First-principles data

Al9 Ba1 Fe2 in P6/mmm, no. 191, neutral iron vacancy defect (Vac_Fe), 24-atom supercell, referenced to the pure elements by PBEsol -> formation energy 1.56 eV
Hf2 O16 Si4 Sn1 Zr1 in Immm, no. 71, neutral oxygen vacancy defect (Vac_O) (site 2 of 5), 24-atom supercell, referenced to the pure elements by r²SCAN+rVV10 -> formation energy 6.38 eV